First-principles data

Q: What does r²SCAN give for a sheet of Sb4SeS5 (remark: doubtful)?
A: The E_vac − E_VBM is 6.01 eV.

Q: What does HSE06 give for a two-dimensional crystal of GeH?
A: The E_vac − E_VBM is 5.30 eV.

Q: What does RPBE give for a (110)-oriented surface of scandium indium aluminum nitride (Sc₃InAlN₅) (I4mm, no. 107) (6.6-Å-thick slab)?
A: The E_vac − E_VBM is 3.42 eV.

Q: What does PBE+D4 give for a sheet of AlBN2?
A: The E_vac − E_VBM is 5.29 eV.

Q: What does PBE+D3(BJ) give for a (001)-oriented surface of α-cristobalite GeO₂ (P4₁2₁2, no. 92) (9.1-Å-thick slab)?
A: The E_vac − E_VBM is 7.84 eV.

Task: estimate the BLYP result for the (11-20) surface of Al2NP (P3m1) (8.7 Å film).
Answer: E_vac − E_VBM 4.74 eV

Q: What does LDA give for a (111) thin film of calcium fluoride (CaF₂) (ca. 9 Å thick, outermost fluorine exchanged for chlorine)?
A: The E_vac − E_VBM is 9.05 eV.

Task: estimate the PBEsol+D3(BJ) result for a (010)-oriented surface of Al₂B₂As₃Sb (Cm, no. 8) (3.7-Å-thick slab).
Answer: E_vac − E_VBM 5.23 eV